| Compound | Space group | Method | Formation enthalpy [eV per atom] |
|---|---|---|---|
| triclinic Ba₂Ag₂WTe₅ | P1 | r²SCAN | -0.88 |
| Mn6CoIr | I4/mmm | r²SCAN | -0.22 |